Computed values

When Ga₂ZrI₆ (space group R-3) is calculated with r²SCAN+rVV10, the distance to the next valence band is 0.88 eV. When Cs₂PbCd₂Te₄ (space group C2/m) is calculated with r²SCAN + SOC, the r2SCAN gap with the coupling is 1.29 eV.